## Sn3Si2 in R3m
RPBE results
remark: doubtful
DOS within ~0.2 eV of EF: 0.110 states/eV per atom

## 1T-MoS₂
PBE results
DOS within ~0.2 eV of EF: 0.417 states/eV per atom